Simulation summary

LuCrO3 (space group Pnma) was studied in r²SCAN+U, where its largest atomic moment equals 2.38 μB, its magnetisation equals 0.00 T and its lead of parallel spins over the best other order equals -18 meV per magnetic atom. In experiments on LuCrO3 (Pnma), the ordered moment is 2.51 μB (for Cr, 4.2 K).
Li3Ni2Sc3O8 (space group F222, #22) was studied in r²SCAN+U, where its largest atomic moment equals 1.68 μB, its magnetisation equals 0.00 T and its lead of parallel spins over the best other order equals -39 meV per magnetic atom.